Calculated properties

With GGA-PBE, we obtain for orthorhombic AsPSnZn (Pmm2, No. 25) (+0.5% uniaxial strain parallel to [010]) a distance from As to its farthest first-shell neighbor of 2.641 angstrom and a mean transverse normal strain of -0.123 %.

With MEAM (force field), we obtain for orthorhombic Ni₃Pt (Cmmm, No. 65) (applied [010]–[100] shear of +3%) an elastic strain energy of 3.296 meV atom⁻¹ and a shearing stress of 2.900 GPa.

With SevenNet-0 (machine-learned potential), we obtain for IrPtO4 (Cmmm) (remark: without LO-TO splitting) a top zone-centre optical mode of 707 cm⁻¹.

With GGA-PBE, we obtain for rhombohedral AlInO₃ (R-3c, No. 167) (cell parameters taken from ScInO₃) a calculated smallest direct gap of 1.006 eV.

With MS2, we obtain for hexagonal Ag₃Br₂I (P-6m2, No. 187) a calculated smallest direct gap of 0.658 eV.

With PET-OMat-S+D3(BJ) (machine-learned potential), we obtain for rhombohedral InLiTe₂ (R3m, No. 160) a C44 of 8.48 GPa, a Poisson's ratio from the Hill-averaged bulk and shear moduli of 0.335, a polycrystalline longitudinal sound velocity of 2.777 km s⁻¹, a polycrystalline transverse sound velocity of 1.384 km s⁻¹ and a θ_D^el of 146.1 K.

Calculations on GePb3C4 (Pmm2) with DFT-LDA yield a volume per atom of 15.8 Å^3/atom.

Calculations on Fe2GaN3 (Imm2) (+2.4% biaxial strain in the (100) plane, other dimensions held) with SevenNet-0 (machine-learned potential) yield an elastic strain energy of 10.11 meV atom⁻¹ and a half-trace of the in-plane stress tensor (compression negative) of 5.895 GPa.

With DFT-LDA, we obtain for trigonal NNb₂ (P-3m1, No. 164) a lowest q = 0 optical phonon frequency ν_opt (minus sign if imaginary) of 163.9 cm⁻¹.

With DFT-LDA, we obtain for tetragonal HfNbO₆Sr₂ (P4/mmm, No. 123) a volume per atom of 13.1 Å^3/atom.

With MACE-MPA-0 (machine-learned potential), we obtain for cubic Nb₆SnZn (Pm-3, No. 200) (remark: without LO-TO splitting) a top zone-centre optical mode of 119 cm⁻¹.

With r²SCAN, we obtain for monoclinic HfN₄Zr₃ (C2/m, No. 12) (+1.6% uniaxial strain parallel to [010]) a density of states within about 0.2 eV of the Fermi energy of 0.308 states/eV per atom, an elastic strain energy of 3.407 meV atom⁻¹ and an axial stress under uniaxial loading (tensile positive) of 5.754 GPa.